| Formula | Symmetry | System | Method | γ_surf [J m-2] |
|---|---|---|---|---|
| CaCu2O4 | I41/a | (110) surface | DFT-r2SCAN | 1.5 |
| Ac2GeO5 | Pnma | (013) surface | DFT-r2SCAN | 1.0 |